{"compound": "Ga₂Ru₃Ni₃Gd₄", "space_group": "No. 166", "method": "r2SCAN meta-GGA", "mass density [g/cm^3]": 10.02, "E_hull (compound itself excluded from the hull) [meV per atom]": 33, "E_coh [eV per atom]": 4.98, "total DOS at the Fermi energy [per eV per atom]": 0.60}
{"compound": "Sc3Ni3AsP2", "space_group": "P-62m", "method": "DFT (PBE)", "mass density [g/cm^3]": 5.68, "E_hull (compound itself excluded from the hull) [meV per atom]": 33, "E_coh [eV per atom]": 5.18, "total DOS at the Fermi energy [per eV per atom]": 0.29}
{"compound": "TiCo₃O₆", "space_group": "No. 146", "method": "r2SCAN+U", "magnetization M [μB/atom]": 0.7}
{"compound": "ZnCaS₂", "space_group": "No. 186", "method": "r2SCAN meta-GGA", "magnetization M [μB/atom]": 0.0}
{"compound": "Rh₂Mn₂B", "space_group": "No. 140", "system": "no spin", "method": "r2SCAN meta-GGA", "mass density [g/cm^3]": 9.08, "E_coh [eV per atom]": 4.24, "total DOS at the Fermi energy [per eV per atom]": 1.569}
{"compound": "Cr₂Ba₂CsF₁₁", "space_group": "No. 139", "method": "r2SCAN+U", "magnetization M [μB/atom]": 0.0}
{"compound": "CoFeTiGe", "space_group": "No. 129", "method": "r2SCAN meta-GGA", "highest magnetic moment on any atom [Bohr magnetons]": 1.43, "saturation magnetization [T]": 0.01, "magnitude of the spin polarization at the Fermi level [%]": 2, "magnetic energy difference ΔE = E_other − E_FM (lowest-energy other order) [meV per magnetic atom]": -13}
{"compound": "KRbSe", "space_group": "No. 216", "method": "G₀W₀@r2SCAN, before the exciton", "calculated QP gap E_g (G₀W₀, no e–h interaction) [eV]": 3.87}
{"compound": "MnCsF₄", "space_group": "No. 127", "method": "DFT (PBE)", "mass density [g/cm^3]": 4.06, "E_hull (compound itself excluded from the hull) [meV per atom]": 4, "E_coh [eV per atom]": 4.19}
{"compound": "MoFe2B4", "space_group": "Immm", "method": "r2SCAN meta-GGA", "highest magnetic moment on any atom [Bohr magnetons]": 1.92, "saturation magnetization [T]": 0.00, "magnitude of the spin polarization at the Fermi level [%]": 0.0, "magnetic energy difference ΔE = E_other − E_FM (lowest-energy other order) [meV per magnetic atom]": -86}
{"compound": "Ni₂TlSe₃", "space_group": "No. 164", "method": "DFT (PBE)", "cell volume per atom [Å3/atom]": 22}
{"compound": "NbAgRb₂S₄", "space_group": "No. 82", "method": "r2SCAN+rVV10", "formation energy [eV per atom]": -1.1}